Calculated properties

[rev-vdW-DF2//r2SCAN+rVV10] amorphous Si3N4 with 4.3 NH2 and 4.3 NH per nm², reaction N-H* + Ru(C6H6)(chd) → N-Ru(C6H6)(chd·H)* (Ru(C6H6)(chd) = (benzene)(1,3-cyclohexadiene)ruthenium), 1.16 nm² cell (remark: not checked against measurements; its edge-sharing tetrahedra may be unusually reactive; one patch of a glass that a learned potential made; other bonds change too; the slab has a lower form): reaction energy from the separated reactants to the adsorbed products = 0.13 eV
[r2SCAN+rVV10] bare (110) face of tungsten, reaction HfCp(NMe2)3 → C11H22HfN3* + H* (by C-H scission; HfCp(NMe2)3 = (cyclopentadienyl)tris(dimethylamido)hafnium) at a full inhibitor layer of pyridine (bound by pyridine → C5H4N* + ½ H2; 4.7 per nm²), less one molecule per cell,, 1.48 nm² supercell (remark: not checked against measurements; a product has no bond to the surface, and might desorb; the inhibitors move aside, over an unknown barrier): reaction energy from the separated reactants to the adsorbed products = -0.43 eV
[rev-vdW-DF2] Zn(C2H5)2* fragmentation step giving Zn(C2H5)* + C2H5* on an Ir(111) slab (remark: this method puts whole depositions too far uphill): ΔE_rxn (species adsorbed separately) = -0.72 eV
[r2SCAN+rVV10//rev-vdW-DF2] surface reaction CH2C(O)O(ads) + O(ads) → CHC(O)O(ads) + OH(ads) on Rh(211) (remark: not checked against measurements; the slab's lower magnetic state isn't used): ΔE_rxn (species adsorbed separately) = -0.18 eV
[RPBE//rev-vdW-DF2] bond-breaking step that turns adsorbed C2H6 into adsorbed C2H5 plus hydrogen adatom on N/Ti-terminated TiN(100) (remark: not checked against measurements): ΔE_rxn (species adsorbed separately) = 1.20 eV
[HSE06-D3(BJ)//r2SCAN+rVV10] clean GaP (110), reaction Be (adatom) + Ga (top layer) → Be (top layer) + Ga (adatom) (an adatom's exchange into the top layer), 1.25 nm² surface cell (remark: not checked against measurements): reaction energy = -0.91 eV
[PBE0-D3(BJ) on r2SCAN+rVV10 geometries] a-SiN:H with 20 at.% H (Si44N62H26 model), reaction Si-H + CH3OH → Si-OCH3 + H2 of one molecule with one Si-H bond, one site selected for low TS energy, d(Si–H) = 1.48 Å, attacked Si with 1 H and 3 N neighbors, leaving H with 1 Si (remark: the same calculation in r2SCAN+rVV10 missed its lab check on reaction energies; the glass is a bond-switching model): ΔE_rxn (vs. free molecule + empty glass, by-product removed to the gas phase, negative = favourable) = -1.32 eV
[rev-vdW-DF2] the reaction CH2CNCH2* → CH2NCCH* + H* on Ni/Si-terminated NiSi(111) (remark: not checked against measurements; the surface itself rearranges): ΔE_rxn (species adsorbed separately) = -0.10 eV
[r2SCAN+rVV10//rev-vdW-DF2] conversion of surface-bound MoO2F2 and BH2 into surface-bound MoO2F and BH2F on Mo(110) (remark: this method puts whole depositions too far uphill): ΔE_rxn (species adsorbed separately) = 0.05 eV
[rev-vdW-DF2] elementary step CH2NCH* + * → CHNCH* + H* on CoSi2(111) with Si termination (remark: not checked against measurements): ΔE_rxn (species adsorbed separately) = 0.10 eV
[optB88-vdW//rev-vdW-DF2] elementary step SiF2N(CH3)2* + * → SiFN(CH3)2* + F* on NiSi2(111) with Si termination (remark: not checked against measurements): ΔE_rxn (species adsorbed separately) = 0.00 eV
[r2SCAN on r2SCAN+rVV10 geometries] amorphous SiCN:H dielectric whose H atomic fraction is 21% (represented by Si46N32C26H28), reaction Si-H + HF → Si-F + H2 of one molecule with one Si-H bond, lowest obtained in a survey of bonds of the same type (remark: the same calculation in r2SCAN+rVV10 missed its lab check on reaction energies; the glass is a bond-switching model; this glass's gap and easiest reactions may be those of defects): ΔE_rxn (vs. free molecule + empty glass, by-product removed to the gas phase, negative = favourable) = -1.60 eV
[RPBE//rev-vdW-DF2] elementary step Al(CH3)3Br* + TiBr3* → Al(CH3)2Br* + Ti(CH3)Br3* on the Al-terminated (110) surface of γ-TiAl (remark: this method puts whole depositions too far uphill; may include the slab's own magnetism): ΔE_rxn (species adsorbed separately) = -0.37 eV
[optB88-vdW//rev-vdW-DF2] reaction Ru(cyclo[CCHCHCHCH])(Cp)* → Ru(Cp)* + cyclo[CCHCHCHCH]* on Ru(0001) (remark: this method puts whole depositions too far uphill): ΔE_rxn (species adsorbed separately) = 0.45 eV
[HSE06-D3(BJ)//r2SCAN+rVV10] α-cristobalite SiO2(101) with 4.9 single silanols per nm², reaction O-Ru(EtCp)* + O3 → O-Ru(EtCpO3)* (oxidant's insertion; following O-H* + Ru(EtCp)(dmpd) → O-Ru(EtCp)* + Hdmpd; the grafted Ru is bonded to one O and one OH of the surface; dmpd = 2,4-dimethylpentadienyl), 1.63 nm² cell (remark: not checked against measurements): E(product) − E(separated reactants) = -1.43 eV
[RPBE//rev-vdW-DF2] Al(N(CH3)2)2* + RhCl(PF3)2* → Al(N(CH3)2)2Cl* + Rh(PF3)2* on the Al/Rh-terminated RhAl(110) surface (remark: this method puts whole depositions too far uphill): ΔE_rxn (species adsorbed separately) = -1.07 eV
[rev-vdW-DF2] surface reaction CHC(ads) + O(ads) → C2(ads) + OH(ads) on Cu(111) (remark: not checked against measurements): ΔE_rxn (species adsorbed separately) = -0.01 eV
[RPBE//rev-vdW-DF2] loss of one N(CH3)2 ligand from Al(N(CH3)2)3Cl* to form Al(N(CH3)2)2Cl* + N(CH3)2* on the Al-terminated Al3Ti(110) facet (remark: this method puts whole depositions too far uphill): ΔE_rxn (species adsorbed separately) = -1.10 eV
[PBE0-D3(BJ) on r2SCAN+rVV10 geometries] organosilicate glass (SiCOH) with CH3/Si = 1/3 (Si30C10O55H30 model), reaction Si-CH3 + NH3 → Si-NH2 + CH4 of one molecule with one Si-CH3 bond, for one representative 1.83 Å Si–C bond, attacked Si coordinated by 3 O and 1 C, leaving C by 3 H and 1 Si, at 109°, 111° and 112° to the breaking bond (remark: the same calculation in r2SCAN+rVV10 missed its lab check on reaction energies; the glass is a bond-switching model): ΔE_rxn (vs. free molecule + empty glass, by-product removed to the gas phase, negative = favourable) = -0.62 eV
[r2SCAN+rVV10] amorphous SiC:H with a hydrogen content of 42 at.% (simulation cell Si40C44H60), reaction Si-CH3 + HCl → Si-Cl + CH4 of one molecule with one Si-CH3 bond, at one 1.87 Å bond picked for a low transition state, with the attacked Si bonded to 1 H and 3 C, and the leaving C to 3 H and 1 Si at angles of 107°, 112° and 114° to the bond (remark: this method missed its lab check on reaction energies; the glass is a bond-switching model): ΔE_rxn (vs. free molecule + empty glass, by-product removed to the gas phase, negative = favourable) = -1.23 eV
[optB88-vdW//rev-vdW-DF2] cyclo[CH(SiI2)CHCHCHCH]* dissociation to (Cp)* and SiI2* over Si-terminated C49 TiSi2(021) (indexed with a < c < b) (remark: not checked against measurements; an adsorbate has partly split): ΔE_rxn (species adsorbed separately) = -0.25 eV
[ωB97M-V//r2SCAN+rVV10] amorphous Al2O3 surface bearing 7.2 OH groups per nm², reaction O-[C3H7Cl2Si]* + MoO2Cl2 → O-MoOCl2(O[C3H7Cl2Si])* at a full inhibitor layer of trichloro(propyl)silane (bound by Si(nPr)Cl3 + H* → SiC3H7Cl2* + HCl; 2.7 per nm²), less one molecule per cell,, 1.11 nm² supercell (remark: not checked against measurements; one patch of a glass that a learned potential made; the slab has a lower form): reaction energy from the separated reactants to the adsorbed products = -0.86 eV
[r2SCAN+rVV10] Re(0001) with 8.6 F/nm² on the terrace, etch step *ReO3 + *F → ReO3F(g) (the Re is an adatom, and takes F from the terrace), 1.05 nm² surface cell (remark: not checked against measurements): energy of reaction forming the adsorbed product, lowest-energy structure found = 0.51 eV
[RPBE//rev-vdW-DF2] the reaction BHN(C(CH3)(NCH3))(CH3)* → Me-amd* + BH* on Ni(111), Me-amd: N,N'-dimethylacetamidinate (remark: not checked against measurements): ΔE_rxn (species adsorbed separately) = 0.78 eV